Within DFT (PBEsol), the (010) surface of V2Se3 (Cm) (20.6 Å film) is found to have an average nearest-neighbor distance of 2.419 Å, a film thickness measured between the outermost atomic centers of 19.48 Å and a minimum atomic pair distance r_min of 2.344 Å.

Within DFT (PBEsol), a (001) film of Ni4Al (about 7 Å thick, with In for the outermost Al) is found to have an average nearest-neighbor distance of 2.412 Å, a thickness excluding van der Waals radii of 6.118 Å and a distance from a substituent to the closest unsubstituted atom of the slab of 2.588 Å.

Within r2SCAN meta-GGA, the (10-10) surface of IrRh2CoAl4 intermetallic (R-3m) (slab thickness = 3.6 Å) is found to have an average nearest-neighbor distance of 2.431 Å, a film thickness measured between the outermost atomic centers of 3.090 Å and a minimum atomic pair distance r_min of 2.381 Å.

Within r2SCAN meta-GGA, the (0001) surface of Mg3La intermetallic (P6_3/mmc) (slab thickness = 5.2 Å) is found to have an average nearest-neighbor distance of 3.239 Å, a film thickness measured between the outermost atomic centers of 2.601 Å and a minimum atomic pair distance r_min of 3.217 Å.

Within HSE06 hybrid DFT, the (1 0 0) surface of cesium vanadium fluoride (Cs2VF4) (I4/mmm) (slab thickness = 4.2 Å) (remark: not the ground state) is found to have an average nearest-neighbor distance of 2.292 Å, a film thickness measured between the outermost atomic centers of 3.008 Å and a minimum atomic pair distance r_min of 2.018 Å.

The (1 0 0) surface of cadmium mercury zinc sulfide (Cd2Hg2ZnS5) (I-4m2) (slab thickness = 6.1 Å) was studied in HSE06 hybrid DFT, where its average nearest-neighbor distance equals 2.443 Å, its film thickness measured between the outermost atomic centers equals 4.458 Å and its minimum atomic pair distance r_min equals 2.317 Å.

the (0001) Rh surface (R-3m) (slab thickness = 6.5 Å) was studied in r2SCAN meta-GGA, where its average nearest-neighbor distance equals 2.638 Å, its film thickness measured between the outermost atomic centers equals 4.266 Å and its minimum atomic pair distance r_min equals 2.638 Å.

The (11-20) surface of copper aluminum selenide (CuAlSe2) (R3m) (slab thickness = 9.9 Å) was studied in r2SCAN meta-GGA, where its average nearest-neighbor distance equals 2.352 Å, its film thickness measured between the outermost atomic centers equals 8.851 Å and its minimum atomic pair distance r_min equals 2.288 Å.

The (1 0 0) surface of gold copper silicide (Au2Cu8Si) (C2/m) (slab thickness = 12.7 Å) was studied in r2SCAN meta-GGA, where its average nearest-neighbor distance equals 2.478 Å, its film thickness measured between the outermost atomic centers equals 11.88 Å and its minimum atomic pair distance r_min equals 2.386 Å.

The (101) surface of Y5Sn3 (I4/mcm) (10.8 Å film) was studied in r2SCAN meta-GGA, where its average nearest-neighbor distance equals 3.094 Å, its film thickness measured between the outermost atomic centers equals 9.481 Å and its minimum atomic pair distance r_min equals 2.999 Å.

Within r2SCAN meta-GGA, the (0 1 0) surface of AuAg5Zn6 intermetallic (Cmmm) (slab thickness = 6.6 Å) is found to have an average nearest-neighbor distance of 2.710 Å, a film thickness measured between the outermost atomic centers of 4.686 Å and a minimum atomic pair distance r_min of 2.674 Å.

Within DFT (PBEsol), a slab cut parallel to the (100) plane of lanthanum iridium germanide (La2IrGe) (about 11 Å thick, orientation given in the ordered crystal's axes, with scandium in place of the outermost lanthanum) is found to have an average nearest-neighbor distance of 2.764 Å, a thickness excluding van der Waals radii of 9.125 Å and a distance from a substituent to the closest unsubstituted atom of the slab of 2.739 Å.

Within r2SCAN meta-GGA, the (1 1 0) surface of tungsten ruthenium cobalt silicide (WRu3CoSi5) (P4mm) (slab thickness = 8.2 Å) is found to have an average nearest-neighbor distance of 2.411 Å, a film thickness measured between the outermost atomic centers of 6.519 Å and a minimum atomic pair distance r_min of 2.231 Å.

Within HSE06 hybrid DFT, the (010) surface of Mg2Ta2O7 (P-1) (10.3 Å film) is found to have an average nearest-neighbor distance of 1.908 Å, a film thickness measured between the outermost atomic centers of 9.128 Å and a minimum atomic pair distance r_min of 1.825 Å.

Within r2SCAN+D3(BJ), a two-dimensional (2D) nanosheet of I3NbTe (P2/c) (1 ML) is found to have an average nearest-neighbor distance of 2.799 Å, a thickness excluding van der Waals radii of 6.009 Å, a length of lattice vector a of 7.229 Å and a lattice parameter b of 13.70 Å.

A slab cut parallel to the (101) plane of lanthanum tantalum nitride (La3Ta2N6) (about 12 Å thick, with antimony in place of the outermost tantalum) was studied in DFT (PBEsol), where its average nearest-neighbor distance equals 2.124 Å, its thickness excluding van der Waals radii equals 11.73 Å and its distance from a substituent to the closest unsubstituted atom of the slab equals 2.042 Å.

The (1 0 0) surface of Y2HfGa2 intermetallic (P4/mbm) (slab thickness = 14.5 Å) was studied in r2SCAN meta-GGA, where its average nearest-neighbor distance equals 2.803 Å, its film thickness measured between the outermost atomic centers equals 13.29 Å and its minimum atomic pair distance r_min equals 2.602 Å.

Within r2SCAN meta-GGA, the (0 0 1) surface of Co3Pt4Ni2 intermetallic (C2/m) (slab thickness = 15.0 Å) is found to have an average nearest-neighbor distance of 2.533 Å, a film thickness measured between the outermost atomic centers of 13.90 Å and a minimum atomic pair distance r_min of 2.476 Å.

Within r2SCAN meta-GGA, the (010) surface of Ga4AlAs5 (Cm) (6.0 Å film) is found to have an average nearest-neighbor distance of 2.439 Å, a film thickness measured between the outermost atomic centers of 4.480 Å and a minimum atomic pair distance r_min of 2.422 Å.

Within r2SCAN meta-GGA, the (1 1 0) surface of Ti4CoPd intermetallic (P4/mmm) (slab thickness = 8.5 Å) is found to have an average nearest-neighbor distance of 2.581 Å, a film thickness measured between the outermost atomic centers of 6.462 Å and a minimum atomic pair distance r_min of 2.468 Å.

The (11-20) surface of BaMg2Au (R3m) (4.8 Å film) was studied in r2SCAN meta-GGA, where its average nearest-neighbor distance equals 2.853 Å, its film thickness measured between the outermost atomic centers equals 2.966 Å and its minimum atomic pair distance r_min equals 2.651 Å.

The (1 0 0) surface of FeRh2Sn intermetallic (I4/mmm) (slab thickness = 6.1 Å) was studied in r2SCAN meta-GGA, where its average nearest-neighbor distance equals 2.632 Å, its film thickness measured between the outermost atomic centers equals 4.589 Å and its minimum atomic pair distance r_min equals 2.574 Å.

The (1 0 0) surface of potassium palladium sulfide (K2PdS2) (Immm) (slab thickness = 9.0 Å) was studied in r2SCAN meta-GGA, where its average nearest-neighbor distance equals 2.602 Å, its film thickness measured between the outermost atomic centers equals 7.686 Å and its minimum atomic pair distance r_min equals 2.161 Å.

the (1 0 0) AsPVW surface (Pmn2_1) (slab thickness = 9.8 Å) was studied in r2SCAN meta-GGA, where its average nearest-neighbor distance equals 2.380 Å, its film thickness measured between the outermost atomic centers equals 8.720 Å and its minimum atomic pair distance r_min equals 2.305 Å.

Within r2SCAN meta-GGA, the (1 1 0) surface of WRu2Al intermetallic (P4/mmm) (slab thickness = 8.4 Å) is found to have an average nearest-neighbor distance of 2.566 Å, a film thickness measured between the outermost atomic centers of 6.737 Å and a minimum atomic pair distance r_min of 2.524 Å.

Within HSE06 hybrid DFT, the (0 1 0) surface of scandium sulfide (Sc2S3) (Fddd) (slab thickness = 10.3 Å) is found to have an average nearest-neighbor distance of 2.505 Å, a film thickness measured between the outermost atomic centers of 8.495 Å and a minimum atomic pair distance r_min of 2.469 Å.

Within HSE06 hybrid DFT, the (10-10) surface of silver lead manganese chloride (Ag2PbMnCl6) (R-3) (slab thickness = 7.7 Å) is found to have an average nearest-neighbor distance of 2.504 Å, a film thickness measured between the outermost atomic centers of 6.884 Å and a minimum atomic pair distance r_min of 2.332 Å.

the (1 0 0) BaCuFS surface (P4/nmm) (slab thickness = 8.1 Å) was studied in HSE06 hybrid DFT, where its average nearest-neighbor distance equals 2.408 Å, its film thickness measured between the outermost atomic centers equals 6.658 Å and its minimum atomic pair distance r_min equals 2.266 Å.

A two-dimensional (2D) nanosheet of hafnium tin sulfide (Hf4SnS10) (C2/m) (thickness of 2 layers) was studied in HSE06+D3, where its average nearest-neighbor distance equals 2.522 Å, its thickness excluding van der Waals radii equals 9.128 Å and its average interlayer spacing equals 6.065 Å.

The (110) surface of Ba2CaTeO6 (Fm-3m) (5.9 Å film) was studied in HSE06 hybrid DFT, where its average nearest-neighbor distance equals 2.089 Å, its film thickness measured between the outermost atomic centers equals 5.025 Å and its minimum atomic pair distance r_min equals 1.862 Å.

Within r2SCAN meta-GGA, the (1 0 0) BaGePdSi2 surface (I4mm) (slab thickness = 8.8 Å) is found to have an average nearest-neighbor distance of 2.630 Å, a film thickness measured between the outermost atomic centers of 6.996 Å and a minimum atomic pair distance r_min of 2.340 Å.

The (010) surface of Bi2InS4I (C2/m) (3.9 Å film) was studied in HSE06 hybrid DFT, where its average nearest-neighbor distance equals 2.564 Å, its film thickness measured between the outermost atomic centers equals 3.045 Å and its minimum atomic pair distance r_min equals 2.450 Å.